DFT results

| formula | space group | system | method | result |
|---|---|---|---|---|
| ReMoTe4 | - | sheet | DFT-PBEsol | DOS near EF (about ±0.2 eV) 0.365 states/eV per atom |
| β-OPb | Pbcm, orthorhombic | +6.75% [001]/[100] shear strain | PBE+D3(BJ) | avg. NN distance rNN 2.263 Å; min. Pb–1NN distance 2.263 Å; largest Pb–ligand distance in the first coordination shell 2.516 Å |